{"formula": "clean, 2×1-reconstructed (001) face of silicon", "case": "band of the symmetric Si-H stretch of SiH2 bonded to Ge and Si (mixed with the Si-H stretch of SiH3 bonded to Si; one mode per cell) at the reacting site after the step Si2H6(g) → Si2H5* + H* (at neighbouring atoms of two dimers in one row (bare Si and bare Ge)), slab model with a cell area of 2.4 nm²", "xc": "GGA-PBEsol", "remark": "the product may have lower forms", "⟨d⟩ of the stretching bonds [Å]": 1.501}
{"formula": "Mo", "sg": "Im-3m", "case": "in tension along [210], other stresses relaxed", "xc": "GGA-PBEsol", "remark": "not checked against measurements", "engineering strain at the peak of the tensile stress–strain curve [%]": 12.5}
{"formula": "gaseous GaCl3(PMe3)", "case": "name: trichloro(trimethylphosphine)gallium", "xc": "ωB97M-V//ωB97X-D3(BJ)", "remark": "not checked against measurements", "vertical ionization energy [eV]": 9.93, "adiabatic ionization energy [eV]": 9.10, "adiabatic electron affinity Eea [eV]": 0.61, "VDE of the anion [eV]": 2.41}
{"formula": "HBr adsorption on chlorinated monoclinic HfO2(-111) bearing 2.3 μ1-Cl and 6.9 μ2-Cl per nm²", "case": "molecularly adsorbed at 0.76 per nm²", "xc": "rev-vdW-DF2//r2SCAN+rVV10", "remark": "not checked against measurements", "adsorption energy (negative if bound) [eV]": -0.26}
{"formula": "O-terminated TiN(111) with 1 ML O on the sites of the next N layer and H on 1/3 of the O atoms", "case": "reaction O-H* + AlMe3 → O-AlMe2* + CH4 (AlMe3 = trimethylaluminium), 0.93 nm² periodic slab model", "xc": "r2SCAN+rVV10", "Bader charge on the reacting H atom in the transition state [e]": 0.50, "Bader charge on the reacting Al atom in the transition state [e]": 2.44, "Bader charge on the reacting C atom in the transition state [e]": -0.66}
{"formula": "wet-etch step in which aqueous HF2⁻ and NH4⁺ together break the Sn-O bond of the SnO2 model Sn(OH)3-OSn(OH)3", "case": "3 extra explicit H2O, [preassociated etchant] = 1 M, via initial coordination of the entering group to the metal", "xc": "r2SCAN-D4/SMD//B3LYP-D4", "remark": "this method missed its lab check; the metal has fewer neighbors than in many solids, so may react far more easily than its film; the metal may hold too few waters; ωB97M-V's barriers on metals are below measured ones; forms with a further bridge, which can be much lower, were left out", "Δ‡G at 25 °C (greatest increase from the reactants or any preceding local minimum) [kJ mol⁻¹]": 49.9, "common logarithm of the transition-state theory (TST) rate per bond per second with 1 molar pre-associated etchant at 25 °C": 4.1}
{"formula": "gaseous Cu(acac)(NH3)", "case": "name: (acetylacetonato)(ammine)copper", "xc": "ωB97M-V//ωB97X-D3(BJ)", "remark": "the ion is at best metastable", "Cu 4s character of the excess-electron orbital in the fragmented anion [%]": 78, "fraction of the fragmented anion's excess-electron orbital lying outside the occupied free-atom shells [%]": 14, "RMS radius of the excess-electron orbital in the fragmented anion [Å]": 2.4}
{"formula": "neutral Ar atom interacting with a neutral Au atom in vacuum", "case": "lowest-lying state found, unrestricted orbitals", "xc": "scalar-relativistic r2SCAN", "mean-square total spin ⟨S²⟩ at a distance of 1.3 Å": 0.76, "mean-square total spin ⟨S²⟩ at a distance of 1.4 Å": 0.76, "mean-square total spin ⟨S²⟩ at a distance of 1.5 Å": 0.76, "mean-square total spin ⟨S²⟩ at a distance of 1.6 Å": 0.76, "mean-square total spin ⟨S²⟩ at a distance of 1.8 Å": 0.76, "mean-square total spin ⟨S²⟩ at a distance of 2 Å": 0.76}
{"formula": "interstitial La in amorphous AlN", "case": "most stable site in each amorphous cell, cell-averaged", "xc": "DD-PBE0 on r2SCAN geometries", "remark": "not checked against measurements; a learned potential made the glass", "charge-state transition level (3+/+) referenced to the VBM [eV]": 1.99}
{"formula": "Ti self-diffusion in bulk hcp Ti", "xc": "RPBE", "remark": "the same calculation in r2SCAN missed its lab check", "migration barrier of the Ti self-interstitial [eV]": 0.31}
{"formula": "otherwise clean 2×2 adatom reconstruction of Si(111)", "case": "reaction Cl* + H* → HCl(g) (recombinative desorption) at an adatom and the nearest rest atom (Si-Cl and Ge-H), 1.54 nm² simulation cell", "xc": "r2SCAN+rVV10", "R(Cl-H) in the transition-state geometry, new bond [Å]": 1.51, "TS bond length of the Ge–H bond that is cleaved [Å]": 1.88, "TS bond length of the Si–Cl bond that is cleaved [Å]": 2.84, "lower bound on the imaginary mode frequency at the first-order saddle point [cm^-1]": 269}
{"formula": "bixbyite In2O3", "sg": "Ia-3", "case": "Mg on In's site next to a vacancy of In, charge -1, spin 1/2, on the In site with 6 O at a mean 2.18 Å and the In site with 6 O at a mean 2.19 Å, about C1 symmetry, nucleus: Mg with 5 O at 2.05 to 2.15 Å, part of the defect, 2.52 Å from the atom with the most spin", "xc": "PBEsol on HSE06 geometries", "remark": "the isotropic part lacks core polarization", "isotropic HFCC of magnesium-25 [MHz]": 0.41, "anisotropic ²⁵Mg hyperfine coupling constant b (A∥ = a + 2b) [MHz]": -0.18}
{"formula": "amorphous In-Zn oxide (In:Zn = 1:3)", "case": "O atom (bonded to 1 In and 3 Zn; 3.61 Å from the defect) (the higher in coupling of 2 such) at an O vacancy holding two H (charge +2; as one H on metal and a hydroxyl; the missing O was bonded to 1 In and 3 Zn; nearest metals Zn at 2.0 Å, Zn at 2.3 Å, Zn at 2.4 Å, In at 2.4 Å and Zn at 3.2 Å)", "xc": "HSE06 on r2SCAN geometries", "remark": "such values missed their lab check; a learned potential made the glass; the sign means little, as η is near 1", "NQCC C_Q for ¹⁷O [MHz]": 1.19}
{"formula": "bare α-Al2O3 (0001) substrate", "case": "Si atom (in H8NSi3; bonded to 2 H and N, and to 3 O of the surface) of reacted trisilylamine (split into H8NSi3 (on Al and O) and H (on Al)), at a coverage of 0.73/nm²", "xc": "r2SCAN on r2SCAN+rVV10 geometries", "remark": "other products may be lower", "ground-state QTAIM charge of Si [e]": 2.94, "atoms-in-molecules (AIM) charge on Si with the core vacancy present and its charge counted [e]": 2.41, "extra electrons in the adsorbate's Bader volumes with the core hole relative to the ground state (overestimate of charge transfer)": 0.50}
{"formula": "rutile GeO2", "sg": "P42/mnm", "case": "F on O's site", "xc": "DD-RSH-CAM", "d_min(F–Ge), q = +1 [Å]": 2.01, "displacement of F from the lattice site in charge state +1 [Å]": 0.01}
{"formula": "α-cristobalite SiO2(101) at a single-silanol coverage of 4.9 groups/nm²", "case": "etch step (*O)2GeF2 + H2O(g) → (*O)GeF2(OH) + *OH (H2O breaking the Ge-O back bond; once the site has reacted with 1 HF; Ge in place of the reacting Si atom), lateral cell size: 1.63 nm²", "xc": "HSE06-D3(BJ)//r2SCAN+rVV10", "theoretical HOMO–LUMO gap of the thin slab before the step, including surface states [eV]": 7.48, "E_HOMO − E_vac of the slab before reaction [eV]": -9.26, "slab conduction band minimum (CBM) including surface states, relative to vacuum, before reaction [eV]": -1.78, "theoretical thin-slab energy gap at the reaction saddle point, taking surface states into account [eV]": 7.34, "theoretical band gap of the thin slab with adsorbed products, including surface states [eV]": 7.32}